| compound | system | theory | remark | transition-state energy relative to the separately adsorbed reactants [eV] |
|---|---|---|---|---|
| the reaction Ru(acac)2* + O* → Ru(acac)* + CH3C(O)2CHC(CH3)O* on Ru(10-11) | acac: acetylacetonate | RPBE//rev-vdW-DF2 | the path may rise further; a much lower path may exist; only an estimate, as no saddle converged | 2.21 |
| reaction Ir(hfac)(CO)2* + H* → Ir(CO)2* + Hhfac* on Ir(100) | Hhfac: hexafluoroacetylacetone (enol), hfac: hexafluoroacetylacetonate | r2SCAN+rVV10//rev-vdW-DF2 | the same calculation in rev-vdW-DF2 missed its lab check; the saddle is only one stage's, and another may be higher; the barrier may be too low, as DFT didn't follow the whole path; DFT didn't follow the whole path | 0.92 |
| reaction Rh(cod)* + O* → Rh(cyclo[CCH₂CH₂CHCHCH₂CH₂CH])* + OH* on Rh(100) | cod: 1,5-cyclooctadiene | r2SCAN+rVV10//rev-vdW-DF2 | the same calculation in rev-vdW-DF2 missed its lab check | 0.77 |